TmCrO4 (I4_122, #98) by r2SCAN+U (remark: 4f levels left out) => formation energy relative to the convex hull 0.0 meV atom⁻¹, density 6.24 g/cc, net non-4f magnetic moment 1 μB per formula unit
Cu3PSe4 (Pmn21) by DFT (r2SCAN) (remark: signs depend on the cell's orientation) => piezoelectric matrix element d15 (strain-charge form) -2.4 pC/N, piezoelectric matrix element d24 (strain-charge form) -0.4 pC/N, piezoelectric matrix element d31 (strain-charge form) 0.3 pC/N, piezoelectric matrix element d32 (strain-charge form) 0.7 pC/N, piezoelectric matrix element d33 (strain-charge form) -0.9 pC/N